Simulation summary

At the r2SCAN+rVV10 level, KAuThTe3 in Cmcm shows an EFG V$_{zz}$ (K) of -0.22 ×10²¹ V/m², a η of the EFG at K of 0.25, a magnitude of the K quadrupole coupling constant of 0.318 MHz, a highest nuclear quadrupole resonance frequency of potassium of 0.161 MHz, an EFG V$_{zz}$ (Th) of 9.00 ×10²¹ V/m² and a η of the EFG at Th of 0.33.
According to DFT-r2SCAN, Hf$_{2}$CuAl$_{3}$ in R$\bar{3}$m has an EFG V$_{zz}$ (Hf) of -4.40 ×10²¹ V/m², a η of the EFG at Hf of 0.00, a magnitude of the Hf quadrupole coupling constant of 358 MHz, a highest nuclear quadrupole resonance frequency of hafnium of 76.8 MHz, an EFG V$_{zz}$ (Cu) of 2.14 ×10²¹ V/m² and a η of the EFG at Cu of 0.00.
At the r2SCAN+U level, SrCaMnTiO$_{6}$ in Pma2 shows an EFG V$_{zz}$ (Sr) of -2.55 ×10²¹ V/m², a η of the EFG at Sr of 0.95, a magnitude of the Sr quadrupole coupling constant of 18.8 MHz, a highest nuclear quadrupole resonance frequency of strontium of 2.89 MHz, an EFG V$_{zz}$ (Ca) of -1.66 ×10²¹ V/m² and a η of the EFG at Ca of 0.29.
At the DFT-r2SCAN level, Ta$_{4}$FeSi in P4/mcc shows an EFG V$_{zz}$ (Si) of 3.48 ×10²¹ V/m² and a η of the EFG at Si of 0.00.
According to DFT-r2SCAN, Ca$_{3}$FeN$_{3}$ in P6$_{3}$/m has an EFG V$_{zz}$ (Ca) of 4.34 ×10²¹ V/m², a η of the EFG at Ca of 0.14, a magnitude of the Ca quadrupole coupling constant of 4.28 MHz, a highest nuclear quadrupole resonance frequency of calcium of 0.915 MHz, an EFG V$_{zz}$ (Fe) of 1.69 ×10²¹ V/m² and a η of the EFG at Fe of 0.00.
According to r2SCAN+rVV10, SrTeBr$_{6}$ in C2/m has an EFG V$_{zz}$ (Sr) of -4.44 ×10²¹ V/m², a η of the EFG at Sr of 0.52, a magnitude of the Sr quadrupole coupling constant of 32.8 MHz, a highest nuclear quadrupole resonance frequency of strontium of 5.34 MHz, an EFG V$_{zz}$ (Te) of 6.87 ×10²¹ V/m² and a η of the EFG at Te of 0.01.
At the DFT-r2SCAN level, SrPd4CuSn2 in R-3m shows an EFG V$_{zz}$ (Sr) of -2.97 ×10²¹ V/m², a η of the EFG at Sr of 0.00, a magnitude of the Sr quadrupole coupling constant of 21.9 MHz, a highest nuclear quadrupole resonance frequency of strontium of 3.65 MHz, an EFG V$_{zz}$ (Cu) of -1.36 ×10²¹ V/m² and a η of the EFG at Cu of 0.00.
According to r2SCAN+rVV10, Na$_{2}$LaAcSe$_{4}$ in P2/m has an EFG V$_{zz}$ (La) of 3.15 ×10²¹ V/m², a η of the EFG at La of 0.17, a magnitude of the La quadrupole coupling constant of 15.7 MHz, a highest nuclear quadrupole resonance frequency of lanthanum of 3.35 MHz, an EFG V$_{zz}$ (Ac) of 8.86 ×10²¹ V/m² and a η of the EFG at Ac of 0.30.